{"compound": "OH adlayer on Al-terminated D0₂₃ ZrAl3(110)", "system": "cell cross-section 1.47 nm^2", "method": "r²SCAN+rVV10//rev-vdW-DF2", "remark": "not checked against measurements; the surface itself rearranges; lies above a mixture of thinner and denser layers in rev-vdW-DF2", "mean energy of formation per adsorbate from H2O(g) and H2(g) at 8.2 per nm² [eV]": -1.57}
{"compound": "adsorbed phosphorus atoms on the Al/Cu-terminated η2-CuAl(001) surface, indexed with b < c < a", "system": "cell cross-section 1.23 nm^2", "method": "RPBE//rev-vdW-DF2", "remark": "not checked against measurements; the surface itself rearranges", "mean energy of formation per adsorbate from PH3(g) and H2(g) at 6.5 per nm² [eV]": -0.55}
{"compound": "an adlayer of SiCl on Si/Ti-terminated Ti5Si3(0001)", "system": "1.44 nm² cell", "method": "RPBE//rev-vdW-DF2", "remark": "not checked against measurements", "average formation energy per adsorbate at a coverage of 8.3 nm⁻², relative to gas-phase SiH4, HCl and H2 [eV]": -0.73, "average formation energy per adsorbate at a coverage of 10.4 nm⁻², relative to gas-phase SiH4, HCl and H2 [eV]": -0.47}
{"compound": "atomic nickel adsorbed as a layer on Al-terminated Ni2Al3(10-11)", "system": "cell cross-section 1.21 nm^2", "method": "r²SCAN+rVV10//rev-vdW-DF2", "remark": "not checked against measurements", "adsorbate formation energy averaged over the layer, 4.1 nm⁻², taking Ni(s) as the zero of energy for Ni [eV]": -0.04, "adsorbate formation energy averaged over the layer, 6.6 nm⁻², taking Ni(s) as the zero of energy for Ni [eV]": -0.01, "adsorbate formation energy averaged over the layer, 8.3 nm⁻², taking Ni(s) as the zero of energy for Ni [eV]": -0.02}
{"compound": "adlayer of atomic Rh on Rh(100)", "system": "cell cross-section 1.16 nm^2", "method": "r²SCAN+rVV10//rev-vdW-DF2", "remark": "not checked against measurements", "adsorbate formation energy averaged over the layer, 0.9 nm⁻², taking Rh(s) as the zero of energy for Rh [eV]": 0.84, "adsorbate formation energy averaged over the layer, 13.8 nm⁻², taking Rh(s) as the zero of energy for Rh [eV]": -0.01, "adsorbate formation energy averaged over the layer, 17.2 nm⁻², taking Rh(s) as the zero of energy for Rh [eV]": 0.09}
{"compound": "adlayer of PtCp on Pt(111)", "system": "cell cross-section 1.69 nm^2", "method": "r²SCAN+rVV10//rev-vdW-DF2", "remark": "not checked against measurements", "E_form per adsorbate (mean, 5.3 nm⁻², reference states Pt(s), CH4(g), H2(g)) [eV]": 6.51}
{"compound": "atomic fluorine adsorbed as a layer on Al-terminated NiAl(100)", "system": "cell cross-section 1.0 nm^2", "method": "r²SCAN+rVV10//rev-vdW-DF2", "remark": "not checked against measurements", "mean formation energy per adsorbate at 16.1 per nm², against F2(g) [eV]": -4.81}
{"compound": "adsorbed layer of F atoms on Al/Ru-terminated RuAl(110)", "system": "cell cross-section 1.01 nm^2", "method": "r²SCAN+rVV10//rev-vdW-DF2", "remark": "not checked against measurements; the slab's lower magnetic state isn't used", "mean formation energy per adsorbate at 1.0 per nm², against F2(g) [eV]": -3.72, "mean formation energy per adsorbate at 3.9 per nm², against F2(g) [eV]": -3.79, "mean formation energy per adsorbate at 5.9 per nm², against F2(g) [eV]": -3.83, "mean formation energy per adsorbate at 7.9 per nm², against F2(g) [eV]": -3.77, "mean formation energy per adsorbate at 9.9 per nm², against F2(g) [eV]": -3.80}
{"compound": "SiF adsorbed on Ir(100)", "system": "cell cross-section 1.19 nm^2", "method": "optB88-vdW//rev-vdW-DF2", "remark": "a forced packing, past saturation", "average formation energy per adsorbate at a coverage of 13.4 nm⁻², relative to gas-phase HF, SiH4 and H2 [eV]": -2.79}
{"compound": "an adlayer of dmap on Al/Cu-terminated θ-CuAl2(101)", "system": "1.41 nm² cell, dmap: 1-dimethylamino-2-propoxide", "method": "rev-vdW-DF2", "remark": "not checked against measurements; the surface itself rearranges; at best metastable in rev-vdW-DF2; lies above a mixture of thinner and denser layers in rev-vdW-DF2", "adsorbate formation energy, averaged over the adlayer at 2.8/nm², with respect to CH4(g), H2O(g), NH3(g) and H2(g) [eV]": 3.18}